Calculated properties

Compound & Space group & System & Functional & Remark & Result & expt. \\
\hline
ordered ZnSe0.125Te0.875 & #25 & Cu incorporated on the Zn sublattice (site 5 of 6), sublattice concentration 1/16 & PET-OMat-S (machine-learned potential) & - & ΔE_sub 0.86 eV & - \\
Hf3TiAs4 & P3m1 & (11-20) surface, 3.7 Å film & PBEsol & - & γ_surf 1.22 J/m^2 & - \\
Ag3TeSe3F & R3m & - & r2SCAN & - & density 5.493 g/cm3; mean nearest-neighbour distance 2.429 Å; a-axis length 7.919 Å; lattice parameter c 11.81 Å; mean nearest-neighbour (NN) distance of selenium for a coordination number of 4 2.602 Å & - \\
W2Ta3TiN6 & #156 & neutral N vacancy defect (site 1 of 6), simulation box of 48 atoms & HSE12 & - & net spin magnetic moment per cell 1.174 μB; maximum local spin moment 0.193 μB & - \\
BaUSi2O8 & Cmcm & In substituting for Si, 1 in 4 & PBEsol & - & net spin magnetic moment per cell 0.953 μB; maximum local spin moment 0.160 μB & - \\
Zr6MnS2 & P31m & - & HSE06 & - & electronic density of states near the Fermi level (within about 0.4 eV) 0.493 states/eV per atom; spin polarisation near the Fermi level 0.86 %; maximum local spin moment 2.919 μB & - \\
Zr2Ti2CrN5 & I4/mmm & neutral Zr vacancy, 50-atom cell & HLE17 & doubtful & electronic density of states near the Fermi level (within about 0.4 eV) 0.354 states/eV per atom; spin polarisation near the Fermi level 14.28 %; net spin magnetic moment per cell 16.92 μB; maximum local spin moment 3.468 μB & - \\
PdTiP & #62 & - & SevenNet-l3i5 (machine-learned potential) & - & G_VRH 27.64 GPa; Young's modulus (Voigt–Reuss–Hill average) 78.00 GPa; Hill-averaged Poisson ratio 0.411; longitudinal wave velocity of the polycrystalline aggregate 5.108 km/s; isotropic aggregate VS 1.985 km/s; elastic Debye temperature θD 274.0 K & - \\
Pb8HgZnSe8Te2 & #38 & - & GFN1-xTB (tight binding) & doubtful: the cell and its end members may not have kept one structure & mixing energy relative to HgPb4Se4Te and ZnPb4Se4Te in the I4mm structure -4.706 meV per atom & - \\
GeCr2VSe6 & R3 & Pb substituting for Cr (site 2 of 2), 1 in 8 & HSE06 & - & net spin magnetic moment per cell 26.03 μB; maximum local spin moment 3.183 μB & - \\
SnY2C & #166 & (11-20) slab, 3.6 Å thick & r2SCAN & - & electronic density of states near the Fermi level (within about 0.2 eV) 0.437 states/eV per atom & - \\
orthorhombic PtSi & - & - & PBEsol & - & a-axis length 5.573 Å; b-axis length 3.609 Å; lattice parameter c 5.923 Å & a = 5.93 Å (oP8, on the paper's own axes) \\
NiRu2Mo & #44 & (100) slab, 8.1 Å thick & r2SCAN & - & γ_surf 2.83 J/m^2 & - \\
RuCoP2 & #11 & neutral P-on-Ru antisite defect, pure-element reservoirs, 32-atom supercell & HSE06 & doubtful: it includes the strain energy of another functional's geometry & E_f 3.43 eV & - \\
Ni2Ge3O8 & C2/m & (100) surface, 4.7 Å film & r2SCAN & - & γ_surf 0.67 J/m^2 & - \\
Pt2Fe & #139 & (101) slab, 13.2 Å thick & HSEsol & - & vacuum work function 4.85 eV & - \\